| formula | symmetry | case | method | remark | result |
|---|---|---|---|---|---|
| unsupported (101) nanosheet comprising 4 cationic layers of orthorhombic Pca21-HfO2 | - | P along [001], double-sided H2O adsorption (3 per face) with 1 H⁺ removed at P+ and re-adsorbed at P−, all per 36 Å² cell | one-shot HSE06 on r2SCAN+rVV10 orbitals and geometries | not checked against measurements; sensitive to the arrangement of H; the k-mesh can miss a band edge | ionization energy I at the face with positive polarization charge 7.63 eV; ionisation energy at the polarisation's negative face 6.48 eV; E_vac − E_CBM at the positive polar face 1.98 eV; electron affinity χ of the negatively poled surface 0.82 eV; computed E_g (counting any surface states) 5.65 eV |
| rutile tin dioxide | - | Br at the O position (Br_O), using elemental reference phases for the atomic chemical potentials | rev-vdW-DF2 with HSE06 band edges | not converged with the cell's size; not checked against measurements | formation energy (E_F = E_g/2) 4.24 eV; most stable charge state with the Fermi level at midgap 1 e |
| H at the Σ11 (113)[1-10] STGB in bcc Mo | - | one impurity atom per 0.99 nm² | r²SCAN | this method missed its lab check | min E_seg vs. interstitial solute in bulk Mo (E_seg < 0: segregation favored) -0.93 eV |
| cubic niobium (Nb) | Im-3m | freestanding 1.17-nm-thick (110)-oriented thin film, 5 monolayers | r²SCAN | - | relaxed interlayer distance between layers 1 and 2 from the top 2.241 Å; relaxed interlayer distance between layers 2 and 3 from the top 2.340 Å; relaxed interlayer distance between layers 3 and 4 from the top 2.340 Å |
| amorphous 3:1:1 indium-gallium-zinc oxide | - | Zn atom (neighbours O at 1.88, 1.96 and 1.97 Å; H at 1.68 Å; nearest metal Zn at 2.88 Å; 1.68 Å from the defect) at an O vacancy holding two H (charge 0; as two H on metals; the missing O was bonded to 3 In; nearest metals In at 2.0 Å, In at 2.2 Å, In at 2.5 Å, Zn at 2.6 Å and In at 3.6 Å) | HSE06 on r2SCAN geometries | such values missed their lab check; a learned potential made the glass | zinc-67 quadrupolar coupling C_Q 16.1 MHz; asymmetry parameter η of the electric field gradient tensor 0.60 |
| thermal Ru ALD on a Ru(0001) substrate (precursor: Ru(ethylbenzene)(1,3-butadiene), first co-reactant: O3, second co-reactant: H2) | - | doses: 10 Pa for 2 s then 100 Pa for 10 s then 100 Pa for 10 s, with 5 s purges, PhEt: ethylbenzene | a mean-field microkinetic model on optB88-vdW//rev-vdW-DF2 (worse than guessing on published processes) | this model missed its lab check; the precursor already loosens a ligand as it lands; the model has no sink for the precursor's carbon, so any that stays limits growth | minimum ALD-window substrate temperature (50–400 °C scanned) 175 °C |
| gas-phase reaction NbCl5(SMe2) → NbCl5 + Me2S | - | - | a collision-limit estimate on PBE0-D3(BJ) | not checked against measurements | upper-limit estimate of log10(k_∞ / s⁻¹) at T = 200 °C 8.8; upper-limit estimate of log10(k_∞ / s⁻¹) at T = 300 °C 10.4; upper-limit estimate of log10(k_∞ / s⁻¹) at T = 400 °C 11.5 |
| Ca-doped monoclinic HfO2 (P21/c) with Ca on 3.12% of cation sites and charge-compensating vacancies on 1.56% of O sites | - | ε_xx = ε_yy = +2% referred to the polar phase's (001) plane, this phase's own lowest-energy orientation, one SQS realization, Hf31CaO63 | r²SCAN | not checked against measurements | energy referenced to the polar Pca21 film -87.2 meV per formula unit |